DFT results

NaLiY2S4 (Imma) by r2SCAN => mean Bader basin volume (Na) 8.8 Å³, mean Bader basin volume (Li) 4.2 Å³, mean Bader basin volume (Y) 14.2 Å³, mean Bader basin volume (S) 32.9 Å³
KNa3TcO5 (C2/m) by r2SCAN => mean Bader basin volume (K) 18.9 Å³, mean Bader basin volume (Na) 8.6 Å³, mean Bader basin volume (Tc) 10.7 Å³, mean Bader basin volume (O) 17.7 Å³
ordered Sr0.5Ca0.5Ge (Pmc21) by r2SCAN => mean Bader basin volume (Sr) 20.8 Å³, mean Bader basin volume (Ca) 16.2 Å³, mean Bader basin volume (Ge) 34.9 Å³
CsK2Ag2Cl7 (I4/mmm) by r2SCAN+rVV10 => mean Bader basin volume (Cs) 33.9 Å³, mean Bader basin volume (K) 22.5 Å³, mean Bader basin volume (Ag) 15.4 Å³, mean Bader basin volume (Cl) 30.2 Å³
RhF3 (Pnma) by r2SCAN => mean Bader basin volume (Rh) 11.8 Å³, mean Bader basin volume (F) 12.2 Å³
MgAg6Al5 (Cmmm) by r2SCAN => mean Bader basin volume (Mg) 5.8 Å³, mean Bader basin volume (Ag) 21.1 Å³, mean Bader basin volume (Al) 13.3 Å³
TiNi2Si3 (I4/mmm) by r2SCAN => mean Bader basin volume (Ti) 10.6 Å³, mean Bader basin volume (Ni) 14.3 Å³, mean Bader basin volume (Si) 13.5 Å³
CaGe2VO6 (C2/c) by r2SCAN+U => mean Bader basin volume (Ca) 11.8 Å³, mean Bader basin volume (Ge) 7.9 Å³, mean Bader basin volume (V) 9.9 Å³, mean Bader basin volume (O) 14.0 Å³
Ba2GaSn (P21/m) by r2SCAN => mean Bader basin volume (Ba) 33.3 Å³, mean Bader basin volume (Ga) 38.2 Å³, mean Bader basin volume (Sn) 47.3 Å³
CsCaPO4 (P21/m) by r2SCAN => mean Bader basin volume (Cs) 35.6 Å³, mean Bader basin volume (Ca) 12.2 Å³, mean Bader basin volume (P) 2.8 Å³, mean Bader basin volume (O) 17.1 Å³
Ca3AgGe3 (Cmcm) by r2SCAN => mean Bader basin volume (Ca) 14.9 Å³, mean Bader basin volume (Ag) 25.9 Å³, mean Bader basin volume (Ge) 31.5 Å³
CdGa2Cl8 (C2/m) by r2SCAN+rVV10 => mean Bader basin volume (Cd) 16.1 Å³, mean Bader basin volume (Ga) 10.9 Å³, mean Bader basin volume (Cl) 31.5 Å³
Y247 (Ba4Y2Cu7O15) by r2SCAN => mean Bader basin volume (Ba) 22.0 Å³, mean Bader basin volume (Y) 11.8 Å³, mean Bader basin volume (Cu) 10.8 Å³, mean Bader basin volume (O) 12.4 Å³
TaNbVO6 (P-31c) by r2SCAN+U => mean Bader basin volume (Ta) 9.0 Å³, mean Bader basin volume (Nb) 9.1 Å³, mean Bader basin volume (V) 9.1 Å³, mean Bader basin volume (O) 12.2 Å³
CrZn2 (C2/m) by r2SCAN => mean Bader basin volume (Cr) 13.0 Å³, mean Bader basin volume (Zn) 14.8 Å³
CaSc5 (Cm) by r2SCAN => mean Bader basin volume (Ca) 17.2 Å³, mean Bader basin volume (Sc) 28.9 Å³